Pb2Ge8SeS3Te6 in Cm by HSE06 (remark: doubtful: it includes the strain energy of another functional's geometry) → energy of mixing ΔE_mix (reference states: PbGe4S2Te3 and PbGe4Se2Te3, both in space group Cm) 0.629 meV atom⁻¹